First-principles data

crystal  symmetry  system  theory  remark  conduction-band effective mass [m₀]
Zr2LaNaO6  R3  -  PBEsol  -  1.96
Ca2CN2H2  P-3m1  using the Sr2CN2H2 cell parameters  r2SCAN  -  0.99
BaAl2Sn2O8  P-3  -  LDA+U  -  0.45
CdSnMg2S4  C2/m  -  HLE17  -  0.38
WMoN4  P-6m2  (11-20) in-plane biaxial strain of +1%  r2SCAN  doubtful  0.55
monoclinic Cu2SiS3  -  +3.6% shear deformation between [100] and [010]  r2SCAN  -  0.27
C18H16N2O4  P-1  -3% biaxial strain in the (100) plane, other dimensions held  rVV10  doubtful  2.91
CSe2  Pnma  -  PBEsol  -  1.23
pyrite PtP2  -  -  PBEsol  doubtful  0.24
ZrLuSbO6  P312  -  r2SCAN  -  0.48
C4H2N4S4  C2/c  -  rVV10  -  3.10
BaSbO3  C2/m  -  rSCAN  doubtful  0.28
Ac2O3  P-3m1  (0001) in-plane biaxial strain of -2%  HSE06  -  0.31
Cs2TaOI5  I4mm  -  HSE06  -  1.00
AuSrSeF  P4/nmm  -  PBEsol  doubtful: the gap is so narrow that the bands may be inverted  0.14
C20H16Br2  P-1  -  r2SCAN+D3(BJ)  -  1.53